First-principles data

LiLu₂NbO₆ in R3; HSE06; formation energy -3.1 eV per atom
KI₃ in Pnma; r²SCAN+rVV10; formation energy -0.9 eV per atom; vs lab value: KI3 (phase not stated): formation enthalpy -76.6 kcal/mol (298 K)
K₂Lu₂GeSe₅ in R3m; r²SCAN+rVV10; formation energy -1.6 eV per atom
Si₂H₄O(OH)Cl in P1; r²SCAN+rVV10; formation energy -1.0 eV per atom
NaGdO₂ in R-3m; PBE; formation energy -2.7 eV per atom
Co₅Ni₂P in Cmcm; r2SCAN; formation energy -0.1 eV per atom
CsGaTe₃ in P2₁/c; r²SCAN+rVV10; formation energy -0.7 eV per atom
LuMgPt in P-62m; r2SCAN; formation energy -1.0 eV per atom
Sc2FeAlSi in Pmc21; r2SCAN; formation energy -0.4 eV per atom
CsAlGe3O8 in P42/m; r²SCAN+rVV10; formation energy -2.2 eV per atom
NaMnSe2 in Pm; r²SCAN+rVV10; formation energy -0.8 eV per atom
Cr₅F₁₃ in C2/m; HSE06; formation energy -2.9 eV per atom